Calculated properties

Calculations on Ag3In2 [P-3m1, #164] with r²SCAN yield a bulk modulus B_0 of 75 GPa. Calculations on C17H22B10 [P-1, #2] (at 0.5 GPa) with PET-OMAD-S+D3(BJ) (machine-learned potential) (remark: without LO-TO splitting) yield a highest optical phonon frequency at Γ of 3123 cm⁻¹. Calculations on ordered CdSe0.2Te0.8 [I-4, #82] with Stillinger-Weber (force field) yield a V/N of 32.6 Å³/atom. Calculations on BeCuGaSe3 [Cm] (Cm order with 57% unlike pairs) with HSE06 yield a ρ_calc of 5.135 g/cm³, an average nearest-neighbor distance of 2.274 Å, a lattice constant a of 6.702 Å, a b of 11.58 Å, a lattice parameter c of 6.709 Å and an angle β between the conventional lattice vectors a and c of 109.5 degrees. With r²SCAN, we obtain for ZrNi2As2 [I4/mmm, #139] a formation energy from the elements of -0.58 eV/atom. With r²SCAN, we obtain for MnCuCo4Sn2 [P4/mmm, #123] (biaxial ε_∥ = -0.75%, (001) plane) (remark: doubtful: it relaxed to a cell whose proportions differ from the given one's by over 8%) a calculated VBM–CBM gap of 0.00 eV. Calculations on Cu4Ni2SiGeO10 [Cm] (+2.25% uniaxial strain along [001]) with HSE06 yield a calculated VBM–CBM gap of 2.95 eV. Calculations on ordered Mg0.75Cd0.25F2 [Cmmm, #65] ((100) biaxial strain, ε_∥ = +3%, ε_⊥ = 0) with LDA yield a strain energy per atom of 15.81 meV per atom and an average in-plane normal stress (+ tensile, − compressive) of 6.683 GPa. With r²SCAN+rVV10, we obtain for W2P3 [C2/m, #12] a density of states N(E) averaged over approximately E_F ± 0.2 eV of 0.301 states/eV per atom. Calculations on Sn2Pb2GeSTe4 [Imm2, #44] (biaxial ε_∥ = +1%, (001) plane) with PBEsol (remark: doubtful) yield a CBM effective mass of 0.19 m₀. With r²SCAN, we obtain for SrLaF5 [C2/c] a ρ_calc of 5.072 g/cm³, an average nearest-neighbor distance of 2.422 Å, a lattice constant a of 4.394 Å, a b of 16.29 Å, a lattice parameter c of 5.887 Å and an angle β between the conventional lattice vectors a and c of 92.66 degrees. Calculations on Cs2TlBr3 [Immm, #71] with PBEsol yield a ρ_calc of 4.626 g/cm³, an average nearest-neighbor distance of 3.415 Å, a lattice constant a of 4.916 Å, a b of 6.995 Å, a lattice parameter c of 14.82 Å and a mean bond length between the Cs site and its 6 nearest neighbours of 3.548 Å.